Simulation summary

Q: What does r2SCAN give for orthorhombic YMgTiS4 (Imma, no. 74)?
A: The K/μ is 2.61, the longitudinal wave speed cL is 5.93 km/s, the transverse sound velocity is 2.99 km/s, the average sound velocity is 3.35 km/s, the Debye temp. is 354 K and the κph,min is 0.84 W/mK.

Q: What does r2SCAN give for hexagonal Sc6CrSb2 (P-62m, no. 189) (remark: metallic, and in good metals electrons carry most of the heat)?
A: The K/μ is 1.47, the longitudinal wave speed cL is 5.39 km/s, the transverse sound velocity is 3.22 km/s, the average sound velocity is 3.56 km/s, the Debye temp. is 373 K and the κph,min is 0.81 W/mK.

Q: What does r2SCAN give for orthorhombic Sr3Ca2Cu (Immm, no. 71) (remark: metallic, and in good metals electrons carry most of the heat)?
A: The K/μ is 1.81, the longitudinal wave speed cL is 3.35 km/s, the transverse sound velocity is 1.89 km/s, the average sound velocity is 2.10 km/s, the Debye temp. is 177 K and the κph,min is 0.32 W/mK.

Task: estimate the r2SCAN result for tetragonal Ca2Rh5AlSi2 (P4/mbm, no. 127) (remark: metallic, and in good metals electrons carry most of the heat).
Answer: K/μ 2.29, longitudinal wave speed cL 5.70 km/s, transverse sound velocity 2.99 km/s, average sound velocity 3.35 km/s, Debye temp. 398 K and κph,min 1.0 W/mK

Q: What does r2SCAN+rVV10 give for orthorhombic Sr5In2Bi6 (Pbam, no. 55) (remark: metallic, and in good metals electrons carry most of the heat)?
A: The K/μ is 1.56, the longitudinal wave speed cL is 2.96 km/s, the transverse sound velocity is 1.74 km/s, the average sound velocity is 1.93 km/s, the Debye temp. is 175 K and the κph,min is 0.33 W/mK.

Task: estimate the r2SCAN+rVV10 result for ZnSiSb2 (I-42d).
Answer: K/μ 1.70, longitudinal wave speed cL 4.54 km/s, transverse sound velocity 2.61 km/s, average sound velocity 2.90 km/s, Debye temp. 287 K and κph,min 0.60 W/mK

Q: What does r2SCAN give for monoclinic Sr3Ag2Ga4 (C2/m, no. 12) (remark: metallic, and in good metals electrons carry most of the heat)?
A: The K/μ is 1.91, the longitudinal wave speed cL is 3.21 km/s, the transverse sound velocity is 1.78 km/s, the average sound velocity is 1.99 km/s, the Debye temp. is 201 K and the κph,min is 0.44 W/mK.

Q: What does r2SCAN give for orthorhombic SrGa2B2O7 (Cmcm, no. 63)?
A: The K/μ is 2.35, the longitudinal wave speed cL is 5.81 km/s, the transverse sound velocity is 3.03 km/s, the average sound velocity is 3.39 km/s, the Debye temp. is 445 K and the κph,min is 1.3 W/mK.